DFT results

Compound; Symmetry; System; Method; net magnetization [μB per atom]
NiCu; Pm-3m; -; PBEsol; 0.09
Mn2Fe3Pt3; R-3m; on the lattice of Mn2Fe3Co3; PBEsol; 0.22